Calculated properties

silicon oxidation by aqueous H₂O₂ in the cluster approximation (Si-Si bond of SiH(SiH₃)₂-SiH₃), 6 further explicit waters, etchant at 1 mol/L, multistep oxidation | PBE0-D3(BJ)/SMD//B3LYP-D4 (remark: this method missed its lab check) | Gibbs free energy of the reactant complex relative to the separated reactants at 25 °C 33.1 kJ mol⁻¹ | Gibbs activation energy ΔG‡ of TS1 measured from the separate reactants (2 H transfers with formation of the Si-O bond, 25 °C) 93.9 kJ mol⁻¹ | Gibbs energy of the uncleaved intermediate referenced to infinitely separated reactants at 25 °C 87.2 kJ mol⁻¹ | G_rel of TS2 (Si–O formation + Si–Si scission + O–O scission + H transfer, 25 °C, zero at isolated reactants) 107.7 kJ mol⁻¹ | ΔG of the product complex vs. separated reactants (25 °C) -425.0 kJ mol⁻¹
aq. HO₂⁻ oxidation of Si(GeH₃)(SiH₃)(OH)-GeH₃ (Si-Ge bond, cluster model for SiGe), 3 further explicit waters, etchant at 1 mol/L, multistep oxidation | r2SCAN-D4/SMD//B3LYP-D4 (remark: this method missed its lab check) | Gibbs free energy of the reactant complex relative to the separated reactants at 25 °C -20.1 kJ mol⁻¹ | ΔG_TS1 relative to the sum of the isolated reactants (Si–O bond making, T = 25 °C) 18.2 kJ mol⁻¹ | Gibbs free energy of the intermediate (adduct) relative to the separated reactants at 25 °C -7.6 kJ mol⁻¹ | Gibbs free energy change from the free reactants to the second transition state (Ge–O bond forms as the Si–Ge and O–O bonds break and hydrogen is transferred) at 25 °C -16.7 kJ mol⁻¹ | ΔG of the product complex vs. separated reactants (25 °C) -442.9 kJ mol⁻¹
the aqueous oxidation of the Si-C bond of Si(OH)2F-CH2SiH3 (a cluster model of SiC or SiCO) by H2SO5, 3 further explicit waters, etchant at 1 mol/L, its parts already together, multistep oxidation | LC-ωPBE-D3(BJ)/SMD//B3LYP-D4 (remark: this method missed its lab check) | Gibbs free energy of the reactant complex relative to the separated reactants at 25 °C 20.6 kJ mol⁻¹ | Gibbs energy of activation for TS1 measured from the separated reactants (Si-O formation and H transfer, 25 °C) 68.8 kJ mol⁻¹ | Gibbs free energy of the intermediate (adduct) relative to the separated reactants at 25 °C 63.9 kJ mol⁻¹ | Gibbs energy of the second transition state relative to the separated reactants (C-O forms, Si-C breaks, O-O breaks and 2 H transfers, 25 °C) 158.1 kJ/mol | ΔG of the product complex vs. separated reactants (25 °C) -299.3 kJ mol⁻¹
the aqueous cleavage of the Si-Si bond of Si(SiH3)F2-SiH3 (a cluster model of silicon) by OH⁻, no further explicit waters, etchant at 1 mol/L, associative path | PBE0-D3(BJ)/SMD//B3LYP-D4 (remark: this method missed its lab check; with so few waters the separated reactants lie too high, so the etchant seems too reactive) | Gibbs free energy of the reactant complex relative to the separated reactants at 25 °C 18.6 kJ mol⁻¹ | ΔG of the first intermediate (adduct) vs. separated reactants at 25 °C -106.7 kJ mol⁻¹ | relative Gibbs energy of TS2 (Si-Si cleavage, 25 °C, separated reactants = 0) -72.0 kJ mol⁻¹ | ΔG(separated reactants → Int2) at 25 °C, with the bond cleaved and a new substituent on the central atom -86.3 kJ mol⁻¹ | ΔG of the product complex vs. separated reactants (25 °C) -168.4 kJ mol⁻¹